| Crystal | Case | Functional | Remark | Result |
|---|---|---|---|---|
| amorphous 3:1:2 indium-gallium-zinc oxide | O atom (neighbours Ga at 1.85 Å (which has 4 O), Zn at 2.06 Å (4 O), In at 2.08 Å (5 O)), pristine, quenched model 6, 1 eV broadening, energies calibrated against the measured ZnO peak | r²SCAN with half a core hole | such values missed their lab check; a learned potential made the glass | onset of the O K-edge absorption (where the cross-section reaches 0.25 Mb) 531.70 eV; centroid of the O K-edge absorption (over 528 to 548 eV) 538.61 eV; peak energy of the O K-edge absorption (1st of 2 peaks) 534.2 eV; peak energy of the O K-edge absorption (2nd of 2 peaks) 536.1 eV |
| alpha-quartz silica | hafnium–sulfur defect pair (Hf(Si)–S(O)), charge -1, spin 1/2, about C1 symmetry, nucleus: Si with 3 O at 1.64 to 1.66 Å and 1 S at 2.06 Å, 3.03 Å from the atom with the most spin | hybrid DFT (HSE06) | this charge is never the stable one | net spin on the atom (in its Voronoi cell) 0.198 electrons; net s spin on the atom (in its PAW sphere) 0.004 electrons; net p spin on the atom (in its PAW sphere) 0.031 electrons; net d spin on the atom (in its PAW sphere) 0.023 electrons |
| reaction [CH3][N]1[SiH]2[N]([CH3])[C]12[CH3]* → cyclo[C(CH3)N(CH3)SiHN(CH3)]* on Ni/Si-terminated NiSi(010) (axes b < a < c) | - | RPBE//rev-vdW-DF2 | it probably has a faster way to split; an earlier saddle may be higher; further bonds break past the saddle; the top lies below the separated reactants or products | energy of the transition state relative to the gas-phase reactant -1.54 eV |
| the gas-phase ligand exchange ZrHF3 + SiH4 → ZrH2F2 + SiH3F | - | ωB97X-D3(BJ) | - | reaction entropy at 298 K and 1 bar 14.6 J/(mol K); zero-point contribution to the reaction enthalpy -0.5 kJ/mol |